## Co$_5$PdFe$_2$ (R3m, No. 160)
DFT-PBEsol results
energy of formation: 0.10 eV/atom

## C4Cl4S3 (P-1)
r²SCAN+D3(BJ) results
remark: doubtful
hole mass (harmonic mean over directions): 3.825 m_e

## Fe$_6$Pt$_3$PdNi$_2$ (P4/mmm, No. 123)
SevenNet-0 (machine-learned potential) results
lowest optical phonon at the zone centre (negative if imaginary): 33.55 cm⁻¹

## AlAsSSe3 (P1), +0.8% uniaxial strain along [010]
DFT-HSE06 results
longest distance from As to its first shell of neighbours: 2.332 Å
mean transverse strain: -0.151 %

## Y4ScP5 (I4/m)
OFR2 results
density of states within about 0.2 eV of the Fermi level: 0.101 states/eV per atom

## Ir2NbVO8 (Pmmm)
PET-OMat-S (machine-learned potential) results
volume: 11.2 Å³/atom

## β-Ti
DFT-r2SCAN results
density of states within about 0.2 eV of the Fermi level: 2.212 states/eV per atom
mean Fermi velocity: 2.966 10⁵ m/s

## monoclinic SrBiO$_3$, +0.75% shear strain between [100] and [010]
B3LYP results
calculated band gap: 1.85 eV

## Hf2ZrVN4 (Pmmm)
DFT-PBEsol results
bulk modulus: 268 GPa

## PtF4 (I41md)
DFT-HSE06 results
calculated band gap: 3.38 eV

## PtZn$_7$Cd (Fmm2, No. 42)
DFT-r2SCAN results
density: 9.562 g/cm³
mean distance to the nearest neighbour: 2.660 Å
lattice constant a: 3.859 Å
lattice constant b: 11.74 Å
lattice constant c: 11.73 Å
mean distance from the Cd site to its 12 nearest neighbours: 2.812 Å

## Mn$_5$In (Cmmm, No. 65), -2% uniaxial strain along [010]
DFT-PBEsol results
net moment: 0.53 μB/atom

## Hf3ZrSe7Te (P3m1)
r²SCAN+rVV10 results
volume: 26.0 Å³/atom

## NaAlSi (P4/nmm), +2% biaxial strain in the (001) plane, other dimensions held
PET-OMat-S (machine-learned potential) results
remark: without LO-TO splitting
top optical phonon: 362 cm-1

## ZrNb2Mn (P4/mmm)
DFT-r2SCAN results
energy of formation: 0.12 eV/atom

## Mo$_3$IrN (Pm$\bar{3}$m, No. 221)
r²SCAN-L results
volume: 13.6 Å³/atom

## Nb2WReS8 (Pmm2), on the lattice of Nb2WReSe8
DFT-r2SCAN results
net moment: 0.12 μB/atom

## FeGa$_4$Al (I4/mcm, No. 140), +3% uniaxial strain along [110]
DFT-PBEsol results
density of states within about 0.4 eV of the Fermi level: 0.602 states/eV per atom
spin polarisation near the Fermi level: -15.06 %
largest spin moment on one atom: 0.459 μB
energy relative to the unstrained cell: 4.709 meV/atom
uniaxial stress, positive in tension: 3.335 GPa

## Mn$_5$Fe$_2$Co$_3$ (P4/mmm, No. 123), -1% biaxial strain in the (100) plane
DFT-PBEsol results
net moment: 1.78 μB/atom

## famatinite Cu$_3$SbS$_4$ (I$\bar{4}$2m, No. 121), -1.6% uniaxial strain along [110]
DFT-r2SCAN results
mean transverse strain: 0.511 %

## AuZn$_2$Ag (P4/mmm, No. 123)
DFT-r2SCAN results
elastic constant C13: 115.1 GPa
elastic constant C33: 127.3 GPa
elastic constant C44: 57.45 GPa
Poisson's ratio (Hill average): 0.403

## D019 WCo3 (P63/mmc), +1.6% biaxial strain in the (10-10) plane
DFT-HSE06 results
remark: doubtful
energy relative to the unstrained cell: 3.288 meV/atom
mean in-plane stress, positive in tension: -0.131 GPa

## W$_2$S$_3$Se (R3m, No. 160)
rVV10 results
energy of formation: -0.78 eV/atom

## USn (I4$_1$/amd, No. 141)
DFT-HSE06 results
remark: doubtful: it relaxed to a cell whose proportions differ from the given one's by over 8%
net moment: 1.57 μB/atom